Calculated properties

formula, space group, method, calculated electronic band gap [eV]
CsBaP, F-43m, SCAN+rVV10, 1.12